## Al3Sc in Pm-3m, S trapped at a vacancy of Sc, S next to 4 Al and 1 Sc
r²SCAN results
remark: not checked against measurements
interstitial S–vacancy binding energy without zero-point correction (positive = attractive): 1.79 eV
ZPE-corrected binding energy of interstitial sulfur to the vacancy (positive for attraction): 1.78 eV

## Pd (palladium) in No. 225, one sulfur atom captured by a single vacancy, S adjacent to 8 Pd
r²SCAN results
remark: not checked against measurements; run without spin, though r2SCAN would give the crystal moments
interstitial S–vacancy binding energy without zero-point correction (positive = attractive): 1.30 eV
ZPE-corrected binding energy of interstitial sulfur to the vacancy (positive for attraction): 1.34 eV

## RuSi in Pm-3m, S trapped at a vacancy of Si, S next to 8 Ru and 5 Si
r²SCAN results
remark: not checked against measurements; the small cell strains the interstitial, raising its energy
interstitial S–vacancy binding energy without zero-point correction (positive = attractive): 4.29 eV
ZPE-corrected binding energy of interstitial sulfur to the vacancy (positive for attraction): 4.32 eV

## CuAl$_2$ (copper dialuminide) in No. 140, S bound to the Cu vacancy, S coordinated by 5 Al and 1 Cu, one Al atom displaced from its own site onto the Cu sublattice
RPBE on rescaled r²SCAN geometries results
remark: not checked against measurements
interstitial S–vacancy binding energy without zero-point correction (positive = attractive): 0.45 eV
trapping energy of interstitial sulfur at the vacancy (positive if trapping is favourable, including r2SCAN zero-point energy): 0.47 eV